Fe4Co [I4/mmm, #139], (105) surface plane; r2SCAN meta-GGA; electron work function 4.90 eV
CrB-type ScSi [Cmcm, #63], (111) surface plane; r2SCAN meta-GGA; electron work function 4.09 eV
Ba6Ti4Nb4O19 [Fmm2, #42], (100) surface plane; r2SCAN meta-GGA; electron work function 0.85 eV
CaAs2 [P21/m], (011) surface; r2SCAN+rVV10; electron work function 4.20 eV
hexagonal Laves phase Mn2Co3Ge, (11-22) surface plane; r2SCAN meta-GGA; electron work function 4.23 eV
NaTaB3 [R-3m], (0001) surface; r2SCAN+rVV10; electron work function 3.75 eV
GdTi4C2O4 [P2/m, #10], (001) surface plane; r2SCAN meta-GGA; electron work function 2.81 eV
V2Ga5 [P4/mbm, #127], (001) surface plane; r2SCAN meta-GGA; electron work function 3.69 eV